DFT results

| formula | space group | system | functional | result |
|---|---|---|---|---|
| cubic AgCu2 | Fd-3m, #227 | indium on the silver site (InAg), 1 out of 8 | SevenNet-l3i5 (machine-learned potential) | substitution energy -0.25 eV |
| Fe2B3 | P63/mmc | Ni substituting for Fe, 6.25% Ni | r2SCAN meta-GGA | lattice constant a 2.760 Å; lattice constant c 11.78 Å; mean distance from the doped site to its 7 nearest neighbours 2.066 Å; change in volume per atom 0.480 % |
| cubic Y2CoZn | Fm-3m, #225 | neutral cobalt-on-zinc antisite (CoZn), 32-atom cell, chemical potentials of the pure elements | PET-OMat-S (machine-learned potential) | defect formation energy 0.52 eV |
| tetragonal NaAlH4 (sodium aluminum hydride) | I41/a, #88 | (101) surface plane, t_film = 13.5 Å | r2SCAN+D3(BJ)-ATM | ionization energy 5.90 eV |
| rhombohedral perovskite LAO | - | tungsten on the lanthanum site (WLa), 1 out of 8 | optB86b-vdW | net spin moment of the cell 3.002 μB; largest spin moment on one atom 2.176 μB |
| hexagonal BeZn2STe2 | P63mc, #186 | - | r2SCAN meta-GGA | lattice constant a 4.046 Å; lattice constant c 19.93 Å |
| SrSiO3 | Pna21 | - | HSE06 hybrid DFT | computed widest gap near the Fermi level 6.039 eV; computed gap between filled and empty levels 6.039 eV |
| Pd5Ag4Zn | P4/mmm | neutral Ag vacancy (site 2 of 2), 40-atom cell, from the pure elements | r2SCAN meta-GGA | defect formation energy 1.47 eV |